{"compound": "Pd₃Pt₂Si₄", "space_group": "P3m1", "system": "pressure: 2.5 GPa", "method": "BEEF-vdW", "cell volume per atom [Å3/atom]": 16.2}
{"compound": "FeRb₂F₅", "space_group": "P4/mmm", "method": "HSE", "length of lattice vector a [angstrom]": 6.308, "unit-cell parameter c [angstrom]": 3.966, "crystal density [g/cm3]": 3.386, "average nearest-neighbour interatomic distance [angstrom]": 2.195, "minimum first-shell distance around F [angstrom]": 1.914, "first-shell F bond distance (max.) [angstrom]": 1.983}
{"compound": "HfSiGe₂", "space_group": "Amm2", "method": "HSE", "remark": "doubtful: it includes the strain energy of another functional's geometry", "enthalpy of formation [eV/atom]": 0.33}
{"compound": "Ga₄Mn₃", "space_group": "Immm", "method": "PET-OMat-S (machine-learned potential)", "cell volume per atom [Å3/atom]": 14.6}
{"compound": "ordered BaSn₀.₇₅Ge₂.₂₅", "space_group": "Cm", "method": "HSE", "cell volume per atom [Å3/atom]": 26.4}
{"compound": "Mg₂Cd₆Se₅Te₃", "space_group": "P3m1", "method": "r²SCAN", "hole eff. mass (directional harmonic avg.) [m₀]": 0.341}
{"compound": "Sn₅Mg₂S₅Se₂", "space_group": "R3m", "system": "under biaxial strain of -2.4% in the (101̄0) plane, other dimensions fixed", "method": "r²SCAN", "electronic DOS in a window of about ±0.4 eV centered on the Fermi energy [states/eV per atom]": 0.057, "E_strained − E_unstrained [meV atom⁻¹]": 12.77, "half-trace of the in-plane stress tensor (compression negative) [GPa]": -3.848}
{"compound": "MgGeP₂", "space_group": "Cm", "method": "PET-OMat-S (machine-learned potential)", "cell volume per atom [Å3/atom]": 23.1}
{"compound": "Ga₄InAlCu₂La₂", "space_group": "Pmm2", "system": "biaxial ε∥ = +0.75%, (100) plane", "method": "r2SCAN+D4", "electronic DOS in a window of about ±0.2 eV centered on the Fermi energy [states/eV per atom]": 0.268}
{"compound": "CuScBaSe₃", "space_group": "Cmcm", "system": "+3% uniaxial deformation along [100]", "method": "r²SCAN", "theoretical minimum direct band gap [eV]": 1.218}
{"compound": "layered perovskite Sr2MoO4", "space_group": "I4/mmm", "system": "+2% uniaxial strain along [001]", "method": "r²SCAN", "electronic DOS in a window of about ±0.2 eV centered on the Fermi energy [states/eV per atom]": 0.300, "E_strained − E_unstrained [meV atom⁻¹]": 3.367, "uniaxial tensile stress (negative in compression) [GPa]": 3.841}
{"compound": "MnCu₂GeS₄", "space_group": "I4̄2m", "system": "biaxial ε∥ = -1%, (001) plane", "method": "rVV10", "cell volume per atom [Å3/atom]": 19.5}